{"compound": "amorphous multicomponent oxide with In, Ga and Zn cations in a mole ratio of 1:1:4", "system": "O atom (bonded to 2 Ga and 2 Zn; to 2 Ga and 1 Zn without the defect; 3.39 Å from the defect) at an O vacancy holding one H (charge -1; as H on metal; the missing O was bonded to 2 Ga and 2 Zn; nearest metals Zn at 1.3 Å, Ga at 1.9 Å, Ga at 2.4 Å, Zn at 2.5 Å and Zn at 2.9 Å)", "method": "r2SCAN", "remark": "such values missed their lab check; a learned potential made the glass; metals trap two of the electrons, and in HSE06 such forms are almost never as stable as charge +1; the sign means little, as η is near 1", "quadrupole coupling C_Q of ¹⁷O [MHz]": 3.49, "field-gradient asymmetry η": 0.99}